DFT results

Task: estimate the rev-vdW-DF2 result for one H atom replacing one Al atom 1.1 Å under the Al-terminated (110) face of Al3Ta (H sits at the side of the vacancy, whose formation is included).
Answer: height of the hydrogen atom over the uppermost atoms of the pristine surface -0.17 angstrom, displacement Δr of H from its nominal lattice site 1.47 angstrom, d_min(H–Ta) 1.89 angstrom, d_min(H–Al) 2.04 angstrom, partial charge on H from Bader analysis -0.67 e and largest host-lattice atomic displacement u_max 0.15 angstrom

Q: What does r²SCAN+rVV10 give for a surface Ru atom (bonded to H, 6 Al and 4 Ru, and to C and Al of the adsorbate; 0.2 Å above the adsorbate-free surface's top heavy atom) beside intact adsorbed AlEt3 on clean RuAl(110) slab (coverage = 1.00/nm2)?
A: The ruthenium–aluminum bond distance to the adsorbate is 2.67 angstrom.

Task: estimate the r2SCAN result for Cl substituting for Rh at the coincidence interface of RhAl(110) with O-terminated α-quartz SiO2(0001) (substituting on the most open Rh site, one solute atom per 1.25 nm², matched at 10:6 surface cells, rotated by 0°, SiO2 strained by 0.9% and -1.1%) (remark: not checked against measurements; an idealized interface, with no sites tried inside the SiO2; the partner has distorted; the solute relaxes over 1 Å off that site).
Answer: segregation energy E_seg (zero: solute substituting in bulk RhAl, negative: bound) -6.34 eV

Q: What does r²SCAN+rVV10 give for Hf0.5Zr0.5O2 (Pca2₁) doped with Ce at 12.5% of the cation sublattice ((111) film, -2% epitaxial strain, one Hf14Zr14Ce4O64 SQS supercell) (remark: not checked against measurements)?
A: The mean static k value at fixed strain is 24.8, the ε_zz^S (static, z along the film normal) is 26.1, the mean optical dielectric constant is 5.17, the static dielectric tensor component ε_11 at fixed strain, with 1 along the long axis a is 21.2, the strain-clamped static dielectric constant ε_bb is 25.5 and the clamped static relative permittivity along the polar axis c is 27.8.

Task: estimate the rev-vdW-DF2//r²SCAN+rVV10 result for the reaction Zn(TMEDA)* + 2 F* → Zn vacancy + ZnF2(TMEDA)(g) (TMEDA = tetramethylethylenediamine) at a top Zn atom (originally bonded to 4 F and 1 O) on F-terminated wurtzite ZnO(10-10) with 11.9 F/nm² (cell area 1.34 nm²) (remark: not checked against measurements; a state may be metastable; the surface is metastable, as it has a lower form).
Answer: E_des(etch product) 2.27 eV

Q: What does PBEsol give for B and Lu co-doped wurtzite AlN (4.17% and 4.17% of cation sites, respectively) (cell and ions relaxed to zero stress, single Al44B2Lu2N48 SQS cell)?
A: The open-circuit LA velocity along c, v_L^D is 10.00 km s⁻¹.

Task: estimate the RPBE//rev-vdW-DF2 result for the scission of chain-like *C6 into *CCCCC and *C on the (0001) facet of Ru (chain-C6: a chain of bare carbon atoms).
Answer: reaction barrier measured from the adsorbed reactant 1.08 eV

Q: What does ωB97X-D3(BJ) give for the transition state of the gas-phase ligand exchange Ni(CH2CHCH2)Cp + AlI3 → NiCpI + Al(CH2CHCH2)I2 (singlet PES, step 1/2) (remark: spin-contaminated)?
A: The nickel–carbon distance for the bond that the reaction cleaves is 1.96 angstrom, the MBO(Ni–C) for the bond broken during the reaction is 1.57, the aluminum–iodine distance for the bond that the reaction cleaves is 2.51 angstrom, the MBO(Al–I) for the bond broken during the reaction is 0.98, the Ni–I distance (bond formed in the reaction) is 3.18 angstrom and the Mayer bond order for the nickel–iodine bond established in the course of the reaction is 0.18.